Computed values

Task: estimate the vdW-DF result for In6PAs2Sb3 in P3m1.
Answer: calculated HOMO-LUMO energy gap ΔEHL 0.000 eV

Q: What does PBEsol give for Ge substituting for As (site 4 of 6) in Ga3Al5As6Sb2 in R3m (16.7% Ge)?
A: The calculated HOMO-LUMO energy gap ΔEHL is 0.000 eV.

Q: What does HSE06 give for a Si_Se center (site 1 of 3) in HfSe3 in P21/m (2.78% Si)?
A: The calculated HOMO-LUMO energy gap ΔEHL is 0.000 eV.

Task: estimate the HSE06 result for a Zr_Sb center (6-fold site) in Sb4Te3 in R-3m (1 in 16).
Answer: calculated HOMO-LUMO energy gap ΔEHL 0.000 eV